Calculated properties

With DD-r2SCAN, we obtain for S on Si's site next to a vacancy of Si in diamond cubic Si in Fd-3m (net spin 0 μB at charge 0 and 1 μB at charge -1) (remark: the spin is unsure; a lower electronic state was found; such values missed their lab check) a vertical optical transition energy for electron ionization at q = -1 of 0.38 eV and a vertical emission energy for recombination of a valence band hole with the defect in charge state -1 of 0.77 eV.
Calculations on the reaction O-H* + SiH3Me → O-SiH2Me* + H2 (SiH3Me = methylsilane) on amorphous Al2O3 with 7.2 OH per 100 Å² of surface (1.11 nm² supercell) with r2SCAN+rVV10 (remark: one patch of a glass that a learned potential made; other bonds change too; the slab has a lower form) yield a product-state length of the newly formed Si–O bond of 1.67 angstrom.
With HSE06 on r2SCAN geometries, we obtain for an O atom (bonded to 2 In and 1 Zn; to 3 In and 1 Zn without the defect; 3.02 Å from the defect) at an O vacancy holding one H (charge -1; as H on metal; the missing O was bonded to 3 In and 1 Ga; nearest metals Ga at 1.7 Å, In at 2.4 Å, In at 2.6 Å, In at 2.9 Å and In at 3.4 Å) in In-Ga-Zn oxide (amorphous, 3:1:1 metal atomic ratio) (remark: such values missed their lab check; a learned potential made the glass; it may ionize in a larger cell; metals trap two of the electrons, and in HSE06 such forms are almost never as stable as charge +1; includes a lasting rearrangement of the glass) a C_Q (e²qQ/h) of ¹⁷O of 6.06 MHz.
With rev-vdW-DF2, we obtain for the elementary step (CH3)3CNH2* → CH3C(CH2)(CH3)NH2* + H* on β-Mo2N(001) (Mo/N termination) (remark: this method missed its lab check) a forward barrier Ea,fwd, referenced to the adsorbed reactant of 0.65 eV and an apparent activation energy relative to the gas-phase reactant of -0.95 eV.
Calculations on Heusler LiAg2In in Fm-3m with RPBE + Boltzmann transport (remark: the same calculation in r2SCAN missed its lab check) yield an electron mean free path λ at 295 K, from the ρλ product and the phonon-limited resistivity of 11.3 nm and a current-weighted electron mean free path at 295 K of 11.9 nm.
With r2SCAN+rVV10, we obtain for the reaction CCTBA → Co2(CO)5(C6H10)* + CO* (CCTBA = dicobalt hexacarbonyl tert-butylacetylene) on pristine Ru(0001) (1.01 nm² supercell) (remark: this method missed its lab check on barriers; a lower path may exist) an ETS relative to the separated reactants of -6.89 eV.
Calculations on gaseous MoO2Et (name: ethyldioxomolybdenum) with ωB97M-V//ωB97X-D3(BJ) (remark: not checked against measurements) yield an IE_v of 8.43 eV, an adiabatic ionisation potential (AIP) of 8.26 eV, a vertical first electron affinity of 1.33 eV, an adiabatic electron affinity EA_ad (anion undergoes rearrangement) of 2.73 eV and a VDE (rearranged anion) of 3.53 eV.
Calculations on the reaction [C4H9S]* + Si2Cl6 → Cl* + [C4H9S]Si(SiCl3)Cl2 at a full inhibitor layer of butanethiol (bound by BuSH → C4H9S* + ½ H2; 6.1 per nm²) on bare Cu(111) (1.48 nm² cell, gas at 10 Pa) with transition-state theory on r2SCAN+rVV10 (remark: not checked against measurements; a surface atom is drawn up, over an unknown barrier; an inhibitor lifts off the surface, over an unknown barrier; from a constrained structure, not a true saddle; the final products' energy is unknown; with estimated vibrations) yield a log10 of the net turnover frequency in s⁻¹ at 250 °C, neglecting competing reactions of -29.9, a log10 of the net turnover frequency in s⁻¹ at 400 °C, neglecting competing reactions of -23.3 and a log10 of the net turnover frequency in s⁻¹ at 550 °C, neglecting competing reactions of -19.0.